Computed values

* orthorhombic Hf0.5Zr0.5O2 between W(001) electrodes with 6.0 more O per nm², interstitial O (1.9 Å into the orthorhombic Hf0.5Zr0.5O2 from the electrode's outer plane that the polarization points towards; nearest its centre are O at 0.0 Å, Zr at 2.0 Å and Zr at 2.1 Å) in a stack: PBEsol on r2SCAN geometries (remark: atoms' shifts narrowly missed their lab check; one small model of the interface; the stack has a lower, rebuilt form; includes a wider rearrangement of the stack) initial-state contribution to the defect-induced Zr 3d binding-energy shift of an atom 2.0 Å from the defect's center -0.29 eV, initial-state contribution to the defect-induced Zr 3d binding-energy shift of an atom 2.1 Å from the defect's center -0.31 eV, initial-state contribution to the defect-induced W 4f binding-energy shift of an atom 2.1 Å from the defect's center 0.41 eV, initial-state contribution to the defect-induced O 1s binding-energy shift of an atom 2.5 Å from the defect's center -0.04 eV, initial-state contribution to the defect-induced O 1s binding-energy shift of an atom 2.6 Å from the defect's center -0.32 eV, defect-induced chemical shift of the oxygen 1s binding energy (initial state, one atom, lower-valued of 2 environments at 2.7 Å from the defect centre) -0.38 eV
* amorphous Al2O3 with an amorphous ZrO2 overlayer, O vacancy (charge +2; 2.0 Å into the amorphous Al2O3 from the interface; nearest its centre are O at 1.8 Å, Al at 2.0 Å and Al at 2.0 Å) in a stack: PBEsol on HSE06 geometries (remark: atoms' shifts narrowly missed their lab check; one small model of the interface; includes a wider rearrangement of the stack) initial-state contribution to the defect-induced Zr 3d binding-energy shift of an atom 2.6 Å from the defect's center 0.39 eV, initial-state contribution to the defect-induced O 1s binding-energy shift of an atom 2.6 Å from the defect's center 0.76 eV, initial-state contribution to the defect-induced O 1s binding-energy shift of an atom 2.9 Å from the defect's center 0.13 eV, initial-state contribution to the defect-induced O 1s binding-energy shift of an atom 3.0 Å from the defect's center 0.97 eV, initial-state contribution to the defect-induced O 1s binding-energy shift of an atom 3.1 Å from the defect's center 0.51 eV, defect-induced chemical shift of the oxygen 1s binding energy (initial state, one atom, lower-valued of 2 environments at 3.4 Å from the defect centre) -0.01 eV